Simulation summary

compound & symmetry & case & functional & remark & workfunction [eV] \\
\hline
EuAu$_2$Ge$_2$(100) & No. 139 & slab thickness = 6.6 Å & PBEsol & - & 4.23 \\
Ta$_6$Cr$_5$Mn(001) & No. 71 & slab thickness = 6.5 Å & r²SCAN & - & 4.65 \\
Sc$_5$SiTe$_4$(100) & No. 87 & slab thickness = 13.6 Å & HSE12s & - & 3.07 \\
Ta4Ga2C & - & (100) film, about 7 Å thick (on the ordered crystal's own axes), with Nb for the outermost Ta & LDA & - & 4.48 \\
Ag$_4$Cu$_3$(100) & No. 12 & slab thickness = 9.4 Å & LDA & - & 4.82 \\
SrMgGa$_4$(11$\bar{2}$0) & No. 187 & slab thickness = 6.6 Å & vdW-DF3-opt2 & - & 3.59 \\
HfZr$_2$NbS$_8$ & No. 12 & two-dimensional structure, 1 layer thick & r²SCAN+D3(BJ) & - & 5.51 \\
zinc indium sulfide & - & $\mathrm{Cd_{In}}$ (4-fold site) in a sheet, 1 in every 8 substituted & r²SCAN & doubtful & 5.85 \\
YZr$_2$N$_3$(11$\bar{2}$0) & No. 164 & slab thickness = 9.8 Å & r²SCAN & - & 2.79 \\
tetragonal SrZnRhSn₂ & P4/nmm, tetragonal & (100) slab, 9.1 Å thick & OFR2 & - & 3.77 \\
Ti$_2$MoAu(110) & No. 225 & slab thickness = 6.7 Å & r²SCAN+SOC & - & 4.45 \\
CaCu$_2$P$_2$(100) & No. 129 & slab thickness = 6.0 Å & r²SCAN & - & 4.36 \\
MnNb$_2$S$_6$ & No. 12 & two-dimensional structure, 2 layers thick & LDA & not the ground state & 5.89 \\
Hf$_2$IrCo$_2$ & - & (100) surface slab, approximately 10 Å thick, indexed in the ordered unit cell, with Ni on the outermost Co sites & HSEsol & - & 3.64 \\
TiW2NbO8 & Cmmm & (010) surface, 10.3 Å film & r²SCAN & - & 5.02 \\
SrMg$_2$Ag$_4$ & - & (100) surface slab, approximately 11 Å thick, indexed in the ordered unit cell, with Zn on the outermost Ag sites & LDA & - & 3.23 \\